Calculated properties

## CsNb5W4Si18N36 (P-6)
r2SCAN results
magnetization M: 0.01 μ_B/atom

## Mn$_{2}$Os$_{3}$Si (P$\bar{6}$2m, No. 189)
r2SCAN results
magnetization M: 0.00 μ_B/atom

## Tl$_{2}$OsO$_{5}$ (Pnma, No. 62)
r2SCAN results
magnetization M: 0.00 μ_B/atom

## Cd$_{2}$Cr$_{3}$IrSe$_{8}$ (P4$_{3}$32, No. 212)
r2SCAN results
magnetization M: 0.64 μ_B/atom

## Li2SiB12C (Ima2)
r2SCAN results
magnetization M: 0.00 μ_B/atom

## GeS (R$\bar{3}$m, No. 166)
r²SCAN+D4 results
magnetization M: 0.00 μ_B/atom

## KBa$_{2}$Au$_{4}$ (I$\bar{4}$2d, No. 122)
r2SCAN results
magnetization M: 0.00 μ_B/atom

## Sr₂AgAlAs₂Se (#10)
HSE06 results
magnetization M: 0.00 μ_B/atom